Simulation summary

[DFT-r2SCAN] Zn3Pt5 [Cmmm]: elastic modulus c11 = 259 GPa, elastic modulus c12 = 189 GPa, elastic modulus c13 = 179 GPa, elastic modulus c22 = 288 GPa, elastic modulus c23 = 180 GPa, elastic modulus c33 = 282 GPa